[r2SCAN] Nb₂GaC MAX phase in P6₃/mmc, no. 194: density = 7.69 g/cm³, energy above competing phases = -17 meV/atom, states at Fermi level = 0.44 per eV per atom [measured: density 7.73 g/cm³]
[r2SCAN] HoPd2Cu2In in P-4m2 (remark: 4f moments left out): net moment = 0.00 μB per atom
[PBE] orthorhombic Be2 Ni1 Tm1 in Cmcm, no. 63: energy of formation = -0.25 eV per atom
[r²SCAN+U] Fe3TiO6 in Cm: net moment = 0.40 μB per atom
[r2SCAN] orthorhombic Ga3 Y2 in Cmcm, no. 63: energy of formation = -0.77 eV per atom
[r2SCAN] orthorhombic H6 Li1 Y2 in Immm, no. 71: volume = 11.4 Å³ per atom
[HSE06] CuNiTe2O8 in P21/c: calculated least direct gap = 2.42 eV
[r2SCAN] orthorhombic B1 Be1 Fe1 in Pnma, no. 62: shear modulus = 182 GPa, Young's modulus = 428 GPa
[r2SCAN] hexagonal Al3 C3 U1 in P6₃/mmc, no. 194: volume = 12.5 Å³ per atom
[r2SCAN] trigonal Mn1 Ni4 P1 in P3m1, no. 156: net moment = 1.05 μB per atom
[r²SCAN+rVV10] Ta2NbBr6Cl in I4/mmm: net moment = 0.00 μB per atom
[r²SCAN+U] trigonal Al4 O11 V2 in P321, no. 150: energy of formation = -2.87 eV per atom
[r2SCAN] CuSCN in P63mc: net moment = 0.00 μB per atom
[PBE] tetragonal Mn1 O1 in P4₂/mnm, no. 136: net moment = 0.00 μB per atom
[HSE06] tetragonal O4 Si1 Th1 in I4₁/a, no. 88: calculated least direct gap = 6.88 eV
[r2SCAN] hexagonal B1 Ca1 Rh1 in P6₃/mmc, no. 194: volume = 16.6 Å³ per atom
[r²SCAN+D4] monoclinic As1 Li1 S1 Te1 in P2₁/m, no. 11: net moment = 0.00 μB per atom
[r²SCAN+rVV10] hexagonal Gd(OH)₃: calculated least direct gap = 4.25 eV
[r2SCAN] Pd2B in Pnma: net moment = 0.00 μB per atom
[PBE] Nb5Rh3 in P-4m2: calculated band gap = 0.00 eV
[PBE] monoclinic O5 Se1 U1 in P2₁/m, no. 11: energy of formation = -2.06 eV per atom [measured: formation enthalpy -1522.2 kJ/mol (298.15 K)]
[r²SCAN+U] LiAlMo4O8 in F-43m: energy of formation = -1.96 eV per atom
[r2SCAN] rhombohedral Cd1 F6 Os1 in R3̄, no. 148: net moment = 0.00 μB per atom
[a test of r²SCAN+U's magnetic order (no splitting calculated)] tetragonal Cr1 F4 Mn1 in I4₁md, no. 109: mean altermagnetic splitting in HSE06 = 0.000 eV